ωB97M-V/SMD//B3LYP-D4 predicts that the first transition state in the aqueous cleavage of the Si-Si bond of Si(OH)3-SiH3 (a cluster model of silicon) by acid hydrolysis with H3O⁺ (3 further explicit waters, etchant at 1 mol/L, associative path; at this point: Si-O forms and H transfer) has a Wiberg bond index of the Si–Si bond to the leaving group of 0.91, an IAO-derived charge of the silicon center of 1.50 e, an IAO atomic charge on the departing Si atom of 0.32 e and a forming-bond Si–O Wiberg index of 0.23.
PBEsol ΔSCF on r2SCAN+rVV10 geometries gives a C atom (bonded to H and C; one of 2 alike) of gaseous acetylene (C2H2) (isolated molecular species) a C 1s binding energy (referenced to the vacuum level, calibrated to one measured line) of 291.47 eV and a C 1s CLS relative to C coordinated to 4 H in an isolated CH4 molecule of 0.63 eV.
CCSD(T)//ωB97X-D3(BJ) predicts that the appearance of F⁺ from gaseous SiF2(NCO) under electron impact (co-products: SiF(NCO) + 2 e⁻) (remark: not checked against measurements) has a 0 K thermochemical limit for the reaction of 21.97 eV.
HSE06-D3(BJ)//r2SCAN+rVV10 gives the reaction Al(C2H5)2* + F* → Al vacancy + AlF(C2H5)2(g) at a top Al atom (originally bonded to 3 F and 3 O) on fluorinated α-phase Al2O3(0001) with 10.2 F per square nanometre (with surface reconstruction, 1.37 nm² surface cell) (remark: not checked against measurements; a state may be metastable; the starting site has a lower form; the surface has many rebuilt forms, and lower ones may exist) an E_des of the etch product of 3.71 eV.
transition-state theory on r2SCAN+rVV10 predicts that the reaction HfCp(NMe2)3 → C11H22HfN3* + H* (by C-H scission; HfCp(NMe2)3 = (cyclopentadienyl)tris(dimethylamido)hafnium) at a full inhibitor layer of acetic acid (bound by AcOH → C2H3O2* + ½ H2; 6.7 per nm²) on bare (111) face of copper (1.48 nm² surface unit cell, gas-phase pressure of 10 Pa) (remark: not checked against measurements; a product has no bond to the surface, and might desorb; the inhibitors move aside, over an unknown barrier; with estimated vibrations) has a log10 of the back-reaction rate constant in s⁻¹ at 250 °C of 3.7.
HSE06 on r2SCAN+rVV10 geometries gives layered hexagonal (held flat) AlN with Zn on 16.7% of the cation sites and Ta on 8.33% of the cation sites (stress-free, one quasi-random Al36Zn8Ta4N48 cell) (remark: not checked against measurements) an energy referenced to the wurtzite polymorph of 201.5 meV per formula unit.
ωB97M-V on a saddle from the learned potential OrbMol-v2 predicts that the gas-phase ligand exchange RuOF4 + Si2H6 → RuH(O)F3 + SiH3SiH2F (remark: not checked against measurements; DFT didn't confirm this saddle) has a singlet TS electronic energy with respect to the isolated reactants of 24.5 kJ mol⁻¹.
rev-vdW-DF2 predicts that surface-bound CH3C on the (111) facet of nickel (periodic surface cell of 0.85 square nanometres) (remark: a forced packing, past saturation) has a work function at a coverage of 11.8 per nm² of 2.90 eV, an average Bader charge per adsorbate at a coverage of 11.8 nm⁻² of -0.34 e, a work function at a coverage of 13.0 per nm² of 2.88 eV and an average Bader charge per adsorbate at a coverage of 13.0 nm⁻² of -0.33 e.
scalar-relativistic MP2 predicts that an isolated neutral Be–Ge atom pair (lowest electronic state obtained, classical binary collision, repulsive part of the potential only, energy in the centre-of-mass frame) (remark: not checked against measurements) has a σ_MT(E = 100 eV) of 1.92 Å², a σ_MT(E = 300 eV) of 1.00 Å², a σ_MT(E = 1000 eV) of 0.423 Å² and a σ_MT(E = 3000 eV) of 0.164 Å².
scalar-relativistic r2SCAN gives an isolated pair of neutral B and Ta atoms (lowest electronic state found, spin-unrestricted) a net number of unpaired spins at a separation of 0.9 Å of 2, a net number of unpaired spins at a separation of 1 Å of 2, a net number of unpaired spins at a separation of 1.1 Å of 2, a net number of unpaired spins at a separation of 1.2 Å of 2, a net number of unpaired spins at a separation of 1.3 Å of 2 and a net number of unpaired spins at a separation of 1.4 Å of 2.
PBEsol + non-self-consistent spin-orbit coupling on rescaled r2SCAN geometries gives an unsupported (0001) film with a thickness of 2.99 nm, made of Ru (P6_3/mmc) (14 monolayers, 300 K, transport along [1-100]) (remark: not checked against measurements) a G_ball/W of 56.3 G₀/nm, a specific ballistic conductance G_b/A of 1.47 ×10¹⁵ S/m², a conductance per unit cross section relative to bulk in the ballistic limit of 1.04 and a σ/σ_bulk (same constant τ) of 0.924.
HSE predicts that Ir on Hf's site in monoclinic HfO2 (P21/c) (net spin 1 μB at charge -4 and 0 μB at charge -5, in a metastable form at charge -5) (remark: one charge is never the lowest (negative U); an unsure charge correction; such energies were too low in their lab check) has a vertical defect-to-conduction-band transition energy, initial charge -5 of 1.79 eV.
r2SCAN ΔSCF gives an arsenic-site vacancy (VAs) in As1 Ga1 (charge +1, atom: As with 4 Ga at 2.40 to 2.49 Å, 4.0 Å from the defect) (remark: such values missed their lab check; one k-point can split like atoms by about 0.3 eV) an As 3d core-electron binding energy shift (ΔCEBE) relative to the pristine lattice of 0.36 eV, an As 3d initial-state CLS vs. defect-free bulk of 0.39 eV and a final-state contribution to the As 3d core-level shift relative to the perfect crystal of -0.03 eV.
CCSD(T)//PBE0-D3(BJ) predicts that the gas-phase reaction Si(nPr)Cl3 + HF → Si(nPr)FCl2 + HCl has a 298 K reaction enthalpy of -50.3 kJ mol⁻¹.
RPBE//rev-vdW-DF2 gives surface-bound CO on the (0001) facet of cobalt (periodic surface cell of 0.85 square nanometres) (remark: not checked against measurements; the surface itself rearranges; a forced packing, past saturation) an average E_ads at 16.5 adsorbates/nm², negative for exothermic adsorption of -0.28 eV.
r²SCAN gives carbon-site sulfur (SC) in 4H-SiC (C(h) site, total magnetization 1 μ_B (q = +1) and 0 μ_B (q = 0)) (remark: such barriers missed their lab check, and real ones can be far lower) a classical electron capture barrier at charge +1 from the configuration coordinate diagram of 0.00 eV, a Marcus barrier for conduction-band electron capture by the +1 charge state of 0.01 eV, a height of the crossing point above the initial-state minimum in the configuration coordinate diagram, hole capture at q = 0 of 1.50 eV and a Marcus barrier height for hole trapping at the defect with charge 0 of 2.40 eV.